First-principles data

Q: What does rev-vdW-DF2 give for InB7N8 in Amm2?
A: The volumetric mass density is 3.222 g/cm^3, the mean nearest-neighbor separation is 1.482 Å, the lattice parameter along the a axis is 2.596 Å, the b lattice parameter is 12.82 Å, the c-axis lattice parameter is 9.373 Å and the mean bond length between the In site and its 3 nearest neighbours is 1.910 Å.